DFT results

formula  space group  system  theory  remark  surface energy [J/m2]
Rb2ZnSiTe4  I-42m  (100)-oriented surface  r²SCAN  -  0.2
GaAlN2  R3m  (11-20) surface  r²SCAN  -  2.3
Rb5Cu5O8(O2)2  C2/m  (110)-oriented surface  r²SCAN+U  -  0.2
RbBa2HfO4F  I4/mcm  (100)-oriented surface  r²SCAN  -  0.7
NiBeP  F-43m  (311)-oriented surface, spin-unpolarized  r²SCAN  -  1.5
Ca2YN2  R-3m  (0001) surface  r²SCAN  -  0.5
Pt5Si3  Amm2  (111)-oriented surface  PBEsol  -  1.6
Y4ZrRuRhN  C2  (111)-oriented surface  PBEsol  -  1.4
ZrSn2Se4  C2/m  (201)-oriented surface  r²SCAN+rVV10  -  0.2
PbSiF6  P-1  (-112)-oriented surface  r²SCAN+rVV10  -  0.5
NiAs-type MgPo  P63/mmc  (20-21) surface  r²SCAN+rVV10  -  0.5
Ni2Mn2Cr2O9  P-3c1  (10-14)-oriented surface  r²SCAN+U  -  1.6
LiInSn2  P4/mmm  (311) surface  r²SCAN  perhaps lowered by a distortion  0.3
Y2Zr3Ru2  C2/c  (510)-oriented surface  r²SCAN  -  1.4
Ca2SnGeO6  R3  (10-17) surface  r²SCAN  -  1.1
BiTe4I  P3m1  (10-14) surface  r²SCAN  may be polar  0.2